First-principles data

1. K₄SiO₄ [P2₁/c, No. 14], conduction electrons: r2SCAN + SOC Seebeck coefficient α for a doping density of 1e+18/cm³ at room temperature -403 μV K⁻¹, Seebeck coefficient α for a doping density of 1e+19/cm³ at room temperature -212 μV K⁻¹, Seebeck coefficient α for a doping density of 1e+20/cm³ at room temperature -68 μV K⁻¹
2. AgHgSbSe₂ [P2₁/m, No. 11], hole transport: HSE06 + SOC Seebeck coefficient α for a doping density of 1e+18/cm³ at room temperature 357 μV K⁻¹, Seebeck coefficient α for a doping density of 1e+19/cm³ at room temperature 172 μV K⁻¹, Seebeck coefficient α for a doping density of 1e+20/cm³ at room temperature 50 μV K⁻¹
3. Cd4OS3 [Pmn21], electrons: HSE06 + SOC Seebeck coefficient α for a doping density of 1e+18/cm³ at room temperature -267 μV K⁻¹, Seebeck coefficient α for a doping density of 1e+19/cm³ at room temperature -102 μV K⁻¹, Seebeck coefficient α for a doping density of 1e+20/cm³ at room temperature -27 μV K⁻¹
4. Sr₂AuSb [Fm3̄m, No. 225], conduction electrons: HSE06 + SOC Seebeck coefficient α for a doping density of 1e+18/cm³ at room temperature -459 μV K⁻¹, Seebeck coefficient α for a doping density of 1e+19/cm³ at room temperature -275 μV K⁻¹, Seebeck coefficient α for a doping density of 1e+20/cm³ at room temperature -153 μV K⁻¹, Seebeck coefficient α for a doping density of 1e+21/cm³ at room temperature -70 μV K⁻¹
5. Sr₂Zn(OH)₆ [P2₁/c, No. 14], hole transport: r2SCAN + SOC (remark: The holes are so heavy that they may hop rather than move in bands, which the calculation assumes) Seebeck coefficient α for a doping density of 1e+18/cm³ at room temperature 697 μV K⁻¹, Seebeck coefficient α for a doping density of 1e+19/cm³ at room temperature 499 μV K⁻¹, Seebeck coefficient α for a doping density of 1e+20/cm³ at room temperature 303 μV K⁻¹, Seebeck coefficient α for a doping density of 1e+21/cm³ at room temperature 119 μV K⁻¹
6. HfAl₄C₄ [P3̄m1, No. 164], hole transport: r2SCAN + SOC (remark: The undoped crystal's own electrons and holes change the coefficient by 10 μV/K or more up to 10²¹ per cm³ at 300 K, up to 10²¹ at 600 K and up to 10²¹ at 900 K, and the second set's often at heavier doping and lower temperature too. Those values, of which some even have their sign reversed, hang on the overlap, and on giving electrons and holes the same relaxation time. r2SCAN can close a real gap. HSE06 gives these bands no gap) Seebeck coefficient α for a doping density of 1e+18/cm³ at room temperature 1 μV K⁻¹, Seebeck coefficient α for a doping density of 1e+19/cm³ at room temperature 1 μV K⁻¹, Seebeck coefficient α for a doping density of 1e+20/cm³ at room temperature 2 μV K⁻¹, Seebeck coefficient α for a doping density of 1e+21/cm³ at room temperature 5 μV K⁻¹
7. CuHg₂InS₄ [Pmn2₁, No. 31], conduction electrons: r2SCAN + SOC (remark: The undoped crystal's own electrons and holes change the coefficient by 10 μV/K or more up to 10¹⁸ per cm³ at 300 K, up to 10¹⁹ at 600 K and up to 10¹⁹ at 900 K, and the second set's often at heavier doping and lower temperature too. Those values hang on the gap, and on giving electrons and holes the same relaxation time. r2SCAN usually makes a gap too narrow. HSE06 gives these bands a gap of 0.73 eV) Seebeck coefficient α for a doping density of 1e+18/cm³ at room temperature -84 μV K⁻¹, Seebeck coefficient α for a doping density of 1e+19/cm³ at room temperature -50 μV K⁻¹
8. BaSn₂S₅ [Pccn, No. 56], conduction electrons: HSE06 + SOC Seebeck coefficient α for a doping density of 1e+18/cm³ at room temperature -373 μV K⁻¹, Seebeck coefficient α for a doping density of 1e+19/cm³ at room temperature -190 μV K⁻¹, Seebeck coefficient α for a doping density of 1e+20/cm³ at room temperature -63 μV K⁻¹, Seebeck coefficient α for a doping density of 1e+21/cm³ at room temperature -51 μV K⁻¹
9. NaLiS [P4/nmm], holes: HSE06 + SOC Seebeck coefficient α for a doping density of 1e+18/cm³ at room temperature 657 μV K⁻¹, Seebeck coefficient α for a doping density of 1e+19/cm³ at room temperature 460 μV K⁻¹, Seebeck coefficient α for a doping density of 1e+20/cm³ at room temperature 269 μV K⁻¹, Seebeck coefficient α for a doping density of 1e+21/cm³ at room temperature 108 μV K⁻¹
10. SrSe₂ [I4/mcm, No. 140], conduction electrons: HSE06 + SOC Seebeck coefficient α for a doping density of 1e+18/cm³ at room temperature -564 μV K⁻¹, Seebeck coefficient α for a doping density of 1e+19/cm³ at room temperature -367 μV K⁻¹, Seebeck coefficient α for a doping density of 1e+20/cm³ at room temperature -184 μV K⁻¹, Seebeck coefficient α for a doping density of 1e+21/cm³ at room temperature -70 μV K⁻¹
11. Ba2YInSe5 [Cmc21], holes: r2SCAN + SOC Seebeck coefficient α for a doping density of 1e+18/cm³ at room temperature 484 μV K⁻¹, Seebeck coefficient α for a doping density of 1e+19/cm³ at room temperature 292 μV K⁻¹, Seebeck coefficient α for a doping density of 1e+20/cm³ at room temperature 136 μV K⁻¹, Seebeck coefficient α for a doping density of 1e+21/cm³ at room temperature 42 μV K⁻¹
12. Ge₂TeSe [R3̄m, No. 166], hole transport: r2SCAN + SOC (remark: The undoped crystal's own electrons and holes change the coefficient by 10 μV/K or more up to 10¹⁸ per cm³ at 600 K and up to 10¹⁹ at 900 K, and the second set's often at heavier doping and lower temperature too. Those values hang on the gap, and on giving electrons and holes the same relaxation time. r2SCAN usually makes a gap too narrow. HSE06 gives these bands a gap of 0.44 eV) Seebeck coefficient α for a doping density of 1e+18/cm³ at room temperature 205 μV K⁻¹, Seebeck coefficient α for a doping density of 1e+19/cm³ at room temperature 82 μV K⁻¹, Seebeck coefficient α for a doping density of 1e+20/cm³ at room temperature 66 μV K⁻¹
13. CdSe₂O₅ [C2/c, No. 15], hole transport: HSE06 + SOC Seebeck coefficient α for a doping density of 1e+18/cm³ at room temperature 689 μV K⁻¹, Seebeck coefficient α for a doping density of 1e+19/cm³ at room temperature 491 μV K⁻¹, Seebeck coefficient α for a doping density of 1e+20/cm³ at room temperature 296 μV K⁻¹, Seebeck coefficient α for a doping density of 1e+21/cm³ at room temperature 117 μV K⁻¹
14. Si₂TeSe₃ [Cm, No. 8], conduction electrons: HSE06 + SOC Seebeck coefficient α for a doping density of 1e+18/cm³ at room temperature -435 μV K⁻¹, Seebeck coefficient α for a doping density of 1e+19/cm³ at room temperature -242 μV K⁻¹, Seebeck coefficient α for a doping density of 1e+20/cm³ at room temperature -87 μV K⁻¹, Seebeck coefficient α for a doping density of 1e+21/cm³ at room temperature -33 μV K⁻¹
15. K₃Ag₃As₂ [R3̄m, No. 166], conduction electrons: HSE06 + SOC Seebeck coefficient α for a doping density of 1e+18/cm³ at room temperature -387 μV K⁻¹, Seebeck coefficient α for a doping density of 1e+19/cm³ at room temperature -199 μV K⁻¹, Seebeck coefficient α for a doping density of 1e+20/cm³ at room temperature -79 μV K⁻¹, Seebeck coefficient α for a doping density of 1e+21/cm³ at room temperature -37 μV K⁻¹
16. monoclinic LiVO₃ [C2/c, No. 15], conduction electrons: HSE06 + SOC (remark: The electrons are so heavy that they may hop rather than move in bands, which the calculation assumes) Seebeck coefficient α for a doping density of 1e+18/cm³ at room temperature -727 μV K⁻¹, Seebeck coefficient α for a doping density of 1e+19/cm³ at room temperature -529 μV K⁻¹, Seebeck coefficient α for a doping density of 1e+20/cm³ at room temperature -331 μV K⁻¹, Seebeck coefficient α for a doping density of 1e+21/cm³ at room temperature -140 μV K⁻¹